Simulation summary

## Ba2LuSbS2 [I4/mmm]
r²SCAN+rVV10 results
net magnetic moment μ: 0.0 μB/atom

## orthorhombic BaSiO3
r2SCAN meta-GGA results
net magnetic moment μ: 0.0 μB/atom

## calcium zirconium sulfide (CaZr2S3) [P-3m1]
r²SCAN+rVV10 results
ΔEf: -1.9 eV atom⁻¹

## AsOBr [C2]
r²SCAN+D4 results
density ρ: 3.93 g/cm³
energy relative to competing phases: 1 meV per atom

## MgHgO2 [R-3m]
r2SCAN meta-GGA results
hole effective mass in the heaviest direction: 2.83 m_e
VB1–VB2 splitting at the VBM: 0.00 eV
smallest vertical gap to the next band up among states near the conduction band edge: 2.75 eV
minimum splitting between the top two valence bands near the VBM: 0.00 eV
heavier-carrier mean m*: 2.12 m_e
heavier-to-lighter carrier mean effective mass ratio: 4.40

## Li2Al3O4N [R-3m]
HSE06 hybrid DFT results
calculated band gap: 6.5 eV

## calcium tin sulfide (Ca2SnS3) [P-3m1]
the Wannier-Mott model (on r²SCAN's masses and permittivity) results
exciton radius in the hydrogenic Wannier-Mott model: 16.8 Å
Wannier-Mott exciton binding energy: 0.066 eV

## AcSbO4 [I41/a]
HSE06 hybrid DFT results
calculated band gap: 4.4 eV